PdCaP (space group Amm2) | r²SCAN | b-axis lattice constant 4.074 Å | c lattice constant 7.061 Å | density 4.943 g/cm3 | nearest-neighbor distance averaged over all atoms 2.613 Å | average distance from P to its 3 nearest neighbors 2.353 Å
ScNa2O6I (space group R-3) | PBEsol | hole effective mass (harmonic mean over directions) 3.226 mₑ | G_H 66.52 GPa | VRH Young's modulus 169.5 GPa | single-crystal elastic constant C11 235.9 GPa | single-crystal elastic constant C12 76.48 GPa
wolframite indium orthoniobate, Pb dopant on a Nb site, 1 of 4 replaced | r2SCAN+rVV10 | total magnetic moment per cell 1 μ_B | largest local magnetic moment (spin contribution) 0.133 μ_B
In2Zr8C3N3 (space group P-3m1), neutral Zr vacancy (next to 6 N), 48 atoms/cell | HISS | DOS within ~0.4 eV of E_F 0.243 states/eV per atom
HfNb2AlC2 (space group P63/mmc), neutral O interstitial, 48-atom cell, from the pure elements | SevenNet-0 (machine-learned potential) | E_f -1.44 eV
Ge5Si2C (space group Cmm2), B dopant on a C site, 1 of 4 replaced | PBEsol | substitutional energy -1.31 eV
V2TaGe6(001) slab (space group C222), film thickness 6.6 Å | PBEsol | DOS within ~0.2 eV of E_F 0.875 states/eV per atom | spin polarization near the Fermi level 1.11 % | largest local magnetic moment (spin contribution) 1.156 μ_B
β-magnesium molybdate, Ag dopant on a Mo site (site 1 of 2), 1 of 4 replaced | PBEsol+SOC | total magnetic moment per cell 2.995 μ_B | largest local magnetic moment (spin contribution) 0.694 μ_B | magnitude of the largest atomic orbital magnetic moment 0.011 μ_B
InYSe2S (space group Cm) | rev-vdW-DF2 | cell volume per atom 27.6 Å³ per atom
CoTaSi (space group Pnma) | r²SCAN | DOS within ~0.4 eV of E_F 0.392 states/eV per atom
SnGe4Si (space group Cm) | r2SCAN+D3(BJ) | hole effective mass (harmonic mean over directions) 0.061 mₑ
CuGeAsSe (space group R3m), (11-20) surface, 7.9 Å film | r²SCAN | nearest-neighbor distance averaged over all atoms 2.371 Å | vertical distance between the film's topmost and bottommost nuclei 6.704 Å | separation of the closest pair of atoms 2.317 Å